Calculated properties

DFT-PBEsol run on monoclinic yttrium scandium gallium nitride Y6ScGaN8 [P2/m] finished: lattice constant a = 5.866 Å, lattice constant b = 3.347 Å, lattice constant c = 11.02 Å, density = 5.913 g/cm³, mean distance to the nearest neighbour = 2.336 Å, β of the conventional cell = 99.39 °
DFT-PBEsol run on orthorhombic Pt2GeSi [Pmn21] finished: lattice constant a = 3.631 Å, lattice constant b = 5.705 Å, lattice constant c = 5.998 Å, density = 13.12 g/cm³, mean distance to the nearest neighbour = 2.458 Å, shortest distance from Ge to its first shell of neighbours = 2.495 Å
DFT-PBEsol run on 4H-BaRuO3 [P63/mmc] finished: lattice constant a = 5.675 Å, lattice constant c = 9.439 Å, density = 7.225 g/cm³, mean distance to the nearest neighbour = 2.152 Å, shortest distance from O to its first shell of neighbours = 1.976 Å, longest distance from O to its first shell of neighbours = 1.988 Å; vs measured: a = 5.729, c = 9.5 Å (4H)
DFT-PBEsol run on Pb2SnSe2Te [Imm2] finished: lattice constant a = 4.354 Å, lattice constant b = 6.196 Å, lattice constant c = 13.08 Å, density = 7.703 g/cm³, mean distance to the nearest neighbour = 3.029 Å
DFT-r2SCAN run on rhombohedral SnGeTe2 [R-3m] finished: lattice constant a = 4.360 Å, lattice constant c = 21.45 Å, density = 6.300 g/cm³, mean distance to the nearest neighbour = 3.053 Å
DFT-PBE run on SrCaZr2O6 [P4/mmm] finished: lattice constant a = 4.157 Å, lattice constant c = 8.312 Å, density = 4.696 g/cm³, mean distance to the nearest neighbour = 2.244 Å
DFT-PBE run on Ni4GeSi3 [Pm], +1.6% biaxial strain in the (001) plane finished: lattice constant a = 5.334 Å, lattice constant b = 3.429 Å, lattice constant c = 5.596 Å, density = 6.354 g/cm³, mean distance to the nearest neighbour = 2.314 Å, shortest distance from Si to its first shell of neighbours = 2.290 Å
DFT-PBEsol run on orthorhombic titanium iridium oxide TiIrO4 [Cmmm], [001] axis strained uniaxially by +1% finished: lattice constant a = 6.387 Å, lattice constant b = 6.415 Å, lattice constant c = 3.089 Å, density = 7.981 g/cm³, mean distance to the nearest neighbour = 1.968 Å, shortest distance from Ti to its first shell of neighbours = 1.971 Å
DFT-PBEsol run on tetragonal strontium zirconium titanium oxide Sr2ZrTiO6 [P4/mmm], 3 GPa finished: lattice constant a = 5.633 Å, lattice constant c = 4.018 Å, density = 5.343 g/cm³, mean distance to the nearest neighbour = 2.130 Å, mean distance from the Zr site to its 6 nearest neighbours = 2.040 Å
DFT-PBE run on rhombohedral Sb [R-3m], at 4 GPa finished: lattice constant a = 4.297 Å, lattice constant c = 10.86 Å, density = 6.987 g/cm³, mean distance to the nearest neighbour = 2.928 Å, shortest distance from Sb to its first shell of neighbours = 2.928 Å, longest distance from Sb to its first shell of neighbours = 2.928 Å; vs measured: Sb (rhombohedral, R-3m) at ambient pressure: a = 4.31, c = 11.25 Å; Sb (α (rhombohedral), R-3m) at ambient pressure: density 6.697 g/cm³ (299 K)
DFT-PBEsol run on Mg3SbBi [P3m1], +1.6% biaxial strain in the (0001) plane finished: lattice constant a = 4.677 Å, lattice constant c = 7.184 Å, density = 4.925 g/cm³, mean distance to the nearest neighbour = 2.940 Å, shortest distance from Bi to its first shell of neighbours = 2.912 Å, longest distance from Bi to its first shell of neighbours = 3.146 Å
PBE+D3(BJ) run on Bi2Sb2SeTe5 [R3m], -2.25% biaxial strain in the (0001) plane finished: lattice constant a = 4.189 Å, lattice constant c = 61.06 Å, density = 7.402 g/cm³, mean distance to the nearest neighbour = 3.020 Å, shortest distance from Se to its first shell of neighbours = 2.994 Å, longest distance from Se to its first shell of neighbours = 3.059 Å
DFT-PBEsol run on tetragonal tungsten oxide WO3 [P-421m] finished: lattice constant a = 7.598 Å, lattice constant c = 3.868 Å, density = 6.897 g/cm³, mean distance to the nearest neighbour = 1.808 Å; vs measured: WO3 (P21/c): density 7.16 g/cm³
PBE+D3(BJ) run on rhombohedral Sb2Se2Te [R-3m] finished: lattice constant a = 4.109 Å, lattice constant c = 28.57 Å, density = 6.308 g/cm³, mean distance to the nearest neighbour = 2.880 Å, shortest distance from Te to its first shell of neighbours = 3.133 Å, longest distance from Te to its first shell of neighbours = 3.133 Å; vs measured: a = 4.12, c = 29.5 Å (hexagonal, single crystal, approximate, end of single-phase solid solution range)
DFT-PBE run on Ni2GeSi [Pmn21], +1.5% uniaxial strain along [100] finished: lattice constant a = 3.444 Å, lattice constant b = 5.301 Å, lattice constant c = 5.703 Å, density = 6.957 g/cm³, mean distance to the nearest neighbour = 2.322 Å, shortest distance from Si to its first shell of neighbours = 2.279 Å
DFT-PBE run on orthorhombic barium cobalt antimonide BaCoSb [Pnma] finished: lattice constant a = 8.608 Å, lattice constant b = 4.284 Å, lattice constant c = 10.00 Å